Computed values

HSE06 on r2SCAN geometries gives C substituting for Si at the C-core 90° basal Shockley partial dislocation in silicon carbide (No. 186) (4H polytype, Burgers vector 1/3⟨1-100⟩, line along ⟨11-20⟩, glide plane (0001), core structure: glide set, with the double-period reconstruction, one defect per 12.3 Å of line) (remark: the same calculation in r2SCAN missed its lab check in Si) a binding energy to the dislocation (positive if they attract, Fermi level 0.49 eV above the valence band) of 1.03 eV and a binding energy to the dislocation (positive if they attract, Fermi level 2.91 eV above the valence band) of 1.03 eV.
HSE06 on r2SCAN geometries predicts that Ag_i at the interstitial-type Frank partial in silicon (No. 227) (Burgers vector 1/3⟨111⟩, line along ⟨110⟩, fault plane (111), core structure: 5/7 ring, with every atom fourfold, one defect per 15.4 Å of line) (remark: the same calculation in r2SCAN missed its lab check) has a binding energy to the dislocation (positive if they attract, charge +1) of 0.94 eV.